Q: What does SevenNet-0 (machine-learned potential) give for the (11-20) Al1 Zr1 surface [#187] (film 9.2 angstroms in thickness) (remark: doubtful)?
A: The surface energy is 1.4 J/m2.

Q: What does DFT-PBE give for the (10-10) magnesium silicon phosphide surface [#166] (film 5.1 angstroms in thickness)?
A: The surface energy is 0.8 J/m2.

Task: estimate the DFT-PBE result for the (100) Al1 Fe1 Mo1 surface [#107] (film 7.1 angstroms in thickness) (remark: doubtful: it includes the strain energy of another functional's geometry).
Answer: surface energy 3.1 J/m2

Task: estimate the DFT-PBEsol result for the (11-20) Co1 Cu1 surface [#187] (film 4.9 angstroms in thickness).
Answer: surface energy 2.3 J/m2

Q: What does DFT-PBEsol give for the (100) Pb4 S1 Se2 Te1 surface [#139] (film 12.3 angstroms in thickness)?
A: The surface energy is 0.2 J/m2.

Q: What does PET-OMat-S (machine-learned potential) give for the (11-20) In3 Ni1 Pd1 surface [#156] (film 8.9 angstroms in thickness)?
A: The surface energy is 0.8 J/m2.

Q: What does DFT-r2SCAN give for the (10-10) surface of Mg2Cu3Si [P63/mmc] (4.3 Å film)?
A: The surface energy is 1.3 J/m2.

Q: What does DFT (LDA) give for the (010) oP10-iron tetraboride surface (film 10.5 angstroms in thickness) (remark: doubtful: it includes the strain energy of another functional's geometry)?
A: The surface energy is 4.3 J/m2.

Task: estimate the DFT-PBE result for the (10-11) surface of BaGe3 [P63/mmc] (7.7 Å film) (remark: doubtful: it includes the strain energy of another functional's geometry).
Answer: surface energy 0.4 J/m2

Task: estimate the PET-MAD-S 1.6 (machine-learned potential) result for the (001) surface of Na3AsS4 [I-43m] (14.0 Å film).
Answer: surface energy 0.3 J/m2

Q: What does DFT-PBEsol give for the (010) orthorhombic palladium monogermanide surface (film 7.2 angstroms in thickness)?
A: The surface energy is 1.4 J/m2.

Task: estimate the DFT (LDA) result for the (110) chalcopyrite copper aluminum diselenide surface [#122] (film 7.9 angstroms in thickness) (remark: doubtful: it includes the strain energy of another functional's geometry).
Answer: surface energy 0.6 J/m2

Task: estimate the PET-MAD-S 1.6 (machine-learned potential) result for the (0001) surface of α-Ga2O3 [R-3c] (9.1 Å film).
Answer: surface energy 1.2 J/m2

Q: What does DFT-r2SCAN give for the (110) B2 ruthenium aluminide surface [#221] (film 8.4 angstroms in thickness) (remark: doubtful: it includes the strain energy of another functional's geometry)?
A: The surface energy is 2.4 J/m2.

Q: What does DFT (LDA) give for the (010) surface of Ta2NbCN2 [Amm2] (18.2 Å film)?
A: The surface energy is 3.8 J/m2.

Task: estimate the PET-MAD-S 1.6 (machine-learned potential) result for the (111) surface of Cu [Fm-3m] (12.4 Å film).
Answer: surface energy 1.6 J/m2
Experimentally, Cu (Fm-3m) has a mean surface energy of 1.67 J/m².

Task: estimate the DFT-PBE result for the (11-20) As1 P1 surface [#160] (film 10.9 angstroms in thickness) (remark: doubtful: it includes the strain energy of another functional's geometry).
Answer: surface energy 0.5 J/m2

Q: What does EAM (force field) give for the (110) surface of Au [Im-3m] (11.7 Å film)?
A: The surface energy is 1.2 J/m2.
Measurements on Au (Fm-3m) find a mean surface energy of 1.39 J/m² (polycrystal).

Task: estimate the optB88-vdW result for the (010) ordered CaSn0.5Ge0.5 surface [#38] (film 9.4 angstroms in thickness) (remark: doubtful: it includes the strain energy of another functional's geometry).
Answer: surface energy 1.1 J/m2

Q: What does PET-OMAD-S (machine-learned potential) give for the (100) surface of Te [Cmmm] (4.5 Å film)?
A: The surface energy is 0.5 J/m2.

Task: estimate the PW91 result for the (11-20) ordered Cd0.8Hg0.2Te surface [#160] (film 6.9 angstroms in thickness) (remark: doubtful: it includes the strain energy of another functional's geometry).
Answer: surface energy 0.3 J/m2

Q: What does DFT-PBE give for the (010) ordered Hf0.25Ti0.75N surface [#12] (film 4.6 angstroms in thickness)?
A: The surface energy is 2.8 J/m2.

Task: estimate the DFT-PBE result for the (11-20) Pd1 Pt1 Sb1 Sn1 surface [#156] (film 4.1 angstroms in thickness) (remark: doubtful: it includes the strain energy of another functional's geometry).
Answer: surface energy 0.6 J/m2

Q: What does CHGNet 0.3.0 (machine-learned potential) give for the (100) rutile vanadium dioxide surface (film 4.5 angstroms in thickness)?
A: The surface energy is 0.5 J/m2.